{"compound": "Ti2Co3In", "space_group": "P-3m1", "method": "r2SCAN + SOC", "magnetic anisotropy constant [MJ/m³]": -0.044, "magnetic anisotropy energy [meV per magnetic atom]": -0.0076}
{"compound": "a-Co₈₇Zr₁₃", "method": "r2SCAN", "remark": "a learned potential made the glass; the density missed its lab check", "Young's modulus [GPa]": 129.007, "mean coordination by solid-angle shells": 12.495, "mean bond length by solid-angle shells [Å]": 2.595}
{"compound": "Bi₂Sn₅S₈", "space_group": "P3̄m1, trigonal", "method": "HSE06 + SOC", "undoped Seebeck coefficient with scattering by density of states (900 K) [μV/K]": 0}
{"compound": "wurtzite-stannite copper cadmium germanium sulfide", "space_group": "Pmn2₁, orthorhombic", "method": "GW (G0W0 from r2SCAN)", "calculated band gap [eV]": 1.64, "experiment": "band gap = 2.05 eV (orthorhombic)"}
{"compound": "CuScHfS₄", "space_group": "Imma, orthorhombic", "system": "Gd_{Cu} defect", "method": "r2SCAN with HSE06 band edges", "remark": "further charges may be stable; 4f levels left out", "transition level above valence band (+2/+1) [eV]": 0.87, "transition level below conduction band (+2/+1) [eV]": 0.03, "transition level above valence band (+1/0) [eV]": 0.89, "transition level below conduction band (+1/0) [eV]": 0.01}
{"compound": "Ba₃CaBi₂O₉", "space_group": "P3̄m1, trigonal", "method": "HSE06 + SOC", "undoped Seebeck coefficient (a, 900 K) [μV/K]": -616, "undoped Seebeck coefficient (c, 900 K) [μV/K]": -607}
{"compound": "CZTSe (Cu₂ZnSnSe₄)", "space_group": "I4̄2m, tetragonal", "system": "at the HSE06 geometry", "method": "G0W0 from HSE06", "calculated least direct gap [eV]": 0.98, "experiment": "Cu2ZnSnSe4 (kesterite, I-4): band gap = 1.05 eV (300 K, direct)"}
{"compound": "Rb2NaAl6F21", "space_group": "C2", "system": "Nd on Na's site", "method": "r2SCAN with HSE06 band edges", "remark": "further charges may be stable; By its imaginary polar vibration the perfect crystal would distort at 0 K, and these numbers are for the undistorted form; 4f levels left out", "transition level above valence band (+1/0) [eV]": 9.20, "transition level below conduction band (+1/0) [eV]": 0.36}
{"compound": "Sr₂Cu₂HfS₅", "space_group": "C2/m, monoclinic", "method": "GW (G0W0 from r2SCAN)", "calculated least direct gap [eV]": 1.56, "calculated band gap with spin-orbit coupling [eV]": 1.32, "calculated least direct gap with spin-orbit coupling [eV]": 1.54}
{"compound": "La₂Co₂Ag", "space_group": "Cmmm, orthorhombic", "method": "r2SCAN + SOC", "orbital moments (spins along c, Ag) [μB]": -0.005, "orbital moments (spins along a, Ag) [μB]": -0.005}
{"compound": "Mn₃Ni₂Pt₃", "space_group": "Immm, orthorhombic", "method": "r2SCAN + SOC", "magnetic anisotropy constant [MJ/m³]": 0.89, "magnetic anisotropy energy [meV per magnetic atom]": 0.20}
{"compound": "orthorhombic CaTiO3", "space_group": "Pnma", "system": "Nb on Ti's site, in the growth that favours it most", "method": "r2SCAN with HSE06 band edges", "remark": "further charges may be stable; By its imaginary polar vibration the perfect crystal would distort at 0 K, and these numbers are for the undistorted form", "formation energy with Fermi level at valence band top (charge +1) [eV]": -3.75, "formation energy with Fermi level at valence band top (charge 0) [eV]": 0.17}
{"compound": "SbO(AsO₄)", "space_group": "P2₁2₁2₁, orthorhombic", "system": "W_{Sb} defect, under the most favorable growth conditions for the defect", "method": "r2SCAN with HSE06 band edges", "remark": "further charges may be stable", "formation energy with Fermi level in mid gap [eV]": -0.59}
{"compound": "Ba₄Ga₃Si", "space_group": "Pmm2, orthorhombic", "method": "r2SCAN", "field gradient Vzz (Si) [×10²¹ V/m²]": -2.78, "field gradient's asymmetry (Si)": 0.90}
{"compound": "LaTa₃O₉", "space_group": "Pnma, orthorhombic", "system": "W_{Ta} defect, 4a (0, 0, 0)", "method": "r2SCAN with HSE06 band edges", "remark": "further charges may be stable", "transition level above valence band (+1/0) [eV]": 3.27, "transition level below conduction band (+1/0) [eV]": 1.02, "transition level above valence band (0/-1) [eV]": 3.63, "transition level below conduction band (0/-1) [eV]": 0.66, "transition level above valence band (-1/-2) [eV]": 4.09, "transition level below conduction band (-1/-2) [eV]": 0.21}
{"compound": "SnSe₂(0001) (P3̄m1) on top of Bi₂O₂Se(101) (I4/mmm)", "method": "r2SCAN+rVV10 with HSE06 band edges", "conduction offset (film less substrate) [eV]": -0.43}
{"compound": "MgSb₂Te₄", "space_group": "R3̄m, rhombohedral", "system": "conduction electrons", "method": "r2SCAN + SOC", "remark": "The undoped crystal's own electrons and holes change the coefficient by 10 μV/K or more up to 10¹⁸ per cm³ at 600 K and up to 10¹⁹ at 900 K, and the second set's often at heavier doping and lower temperature too. Those values hang on the gap, and on giving electrons and holes the same relaxation time. r2SCAN usually makes a gap too narrow. HSE06 gives these bands a gap of 0.48 eV", "highest power factor over relaxation time (with a coefficient of at least 100 microvolt per K, 300 K) [×10¹⁰ W/(m K² s)]": 15}
{"compound": "MnRhTiS₄", "space_group": "Cm, monoclinic", "method": "r2SCAN", "rms displacement at 298 K (Ti, a) [Å]": 0.086, "rms displacement at 298 K (Ti, b) [Å]": 0.087, "rms displacement at 298 K (Ti, c) [Å]": 0.077, "rms displacement at 298 K (S, a) [Å]": 0.087, "rms displacement at 298 K (S, b) [Å]": 0.083, "rms displacement at 298 K (S, c) [Å]": 0.082}
{"compound": "Ag₂AuSiS₄", "space_group": "I4̄2m, tetragonal", "method": "r2SCAN", "field gradient Vzz (Si) [×10²¹ V/m²]": 0.10}
{"compound": "LaGaIrO₆", "space_group": "P3̄1c, trigonal", "method": "r2SCAN", "net magnetic moment [μB per atom]": 0.00}
{"compound": "SrGeOSe₂", "space_group": "P2₁2₁2₁, orthorhombic", "system": "conduction electrons", "method": "HSE06 + SOC", "highest power factor over relaxation time (with a coefficient of at least 100 microvolt per K, 900 K) [×10¹⁰ W/(m K² s)]": 12}
{"compound": "ZnGa₂Te₃S", "space_group": "P1, triclinic", "method": "r2SCAN+rVV10 and r2SCAN", "hole polaron mass [m_e]": 0.47}
{"compound": "Ti2FePd", "space_group": "P4/mmm", "method": "r2SCAN + SOC", "orbital moments (spins along c, Fe) [μB]": 0.030, "orbital moments (spins along a, Fe) [μB]": 0.031}
{"compound": "Mn2Fe4Ga2C", "space_group": "P4/mmm", "method": "r2SCAN", "universal anisotropy index": 1.2}
{"compound": "BaIrSb₂", "space_group": "R3̄m, rhombohedral", "method": "r2SCAN+rVV10", "field gradient Vzz (Ir) [×10²¹ V/m²]": 6.67, "field gradient's asymmetry (Ir)": 0.00}
{"compound": "YIrAl₄", "space_group": "Cmcm, orthorhombic", "system": "193Ir nuclear gamma resonance (NGR) spectrum", "method": "r2SCAN", "quadrupole splitting (Ir) [mm/s]": 1.88, "field gradient Vzz (Ir) [×10²¹ V/m²]": 11.8, "field gradient's asymmetry (Ir)": 0.45}
{"compound": "La₂Au₂Bi", "space_group": "P4/mbm, tetragonal", "system": "197Au nuclear gamma resonance (NGR) spectrum", "method": "r2SCAN+rVV10", "quadrupole splitting (Au) [mm/s]": -1.40, "field gradient Vzz (Au) [×10²¹ V/m²]": -11.6, "field gradient's asymmetry (Au)": 0.93}
{"compound": "CuCd₂GaSe₄", "space_group": "I4̄2m, tetragonal", "method": "GW (G0W0 from r2SCAN)", "calculated band gap [eV]": 1.35}
{"compound": "Ti₃Fe₄Zn", "space_group": "P4/mmm, tetragonal", "method": "r2SCAN", "magnon bandwidth [meV]": 817}
{"compound": "NbV2As3", "space_group": "Pmc21", "method": "r2SCAN + SOC", "magnetic anisotropy constant [MJ/m³]": 0.30, "magnetic anisotropy energy [meV per magnetic atom]": 0.092}
{"compound": "La₃Mg₃Ir₂Pt", "space_group": "P6̄2m, hexagonal", "method": "r2SCAN", "field gradient's asymmetry (La)": 0.01}
{"compound": "HoCu3Fe4O12", "space_group": "Im-3", "system": "at 300 K", "method": "r2SCAN+U", "median free path (heat carriers) [nm]": 2.4, "median speed (heat carriers) [km/s]": 2.6, "median lifetime (heat carriers) [ps]": 0.95}